Computed values

CdHgZn2S4 in P3m1, no. 156, under 8 GPa pressure by GGA-PBE => V/N 20.9 A^3/atom